Calculated properties

compound & space group & functional & result \\
\hline
Ni6Ge2B & P-62m & r2SCAN meta-GGA & states at the Fermi level 0.48 per eV per atom \\
hexagonal TlCu(CO3)(OH) & P63/m, no. 176 & HSE06 hybrid DFT & calculated least direct gap 4.29 eV; calculated band gap with spin-orbit coupling 3.89 eV \\
tetragonal Sc2Ga2Sn & P4/mbm, no. 127 & r2SCAN meta-GGA & permittivity at 633 nm (ε1) 4.2; permittivity at 633 nm (ε2) 26 \\
monoclinic KCu2ICl2 & P21/m, no. 11 & r2SCAN+rVV10 & electrons per atom (filled shells, K 3p) 6.0; band centre from the valence band top (filled shells, K 3p) -13.20 eV; electrons per atom (filled shells, Cu 3d) 9.8; band centre from the valence band top (filled shells, Cu 3d) -1.20 eV; electrons per atom (filled shells, I 5p) 5.4; band centre from the valence band top (filled shells, I 5p) -3.18 eV \\